Simulation summary

When tetragonal CuGeO$_{2}$ (space group P4/nmm) is calculated with DFT (LDA), the DOS near E$_{F}$ (about ±0.2 eV) is 0.287 states/eV per atom. In experiments on Pt (Fm-3m), the C11 is 346.7 GPa (single crystal, 300 K), the C12 is 250.7 GPa (single crystal, 300 K) and the C44 is 76.5 GPa (fcc). We ran GFN1-xTB (tight binding) on face-centered cubic platinum and found that its c$_{11}$ is 198.4 GPa, its c$_{12}$ is 191.2 GPa and its c$_{44}$ is -24.17 GPa.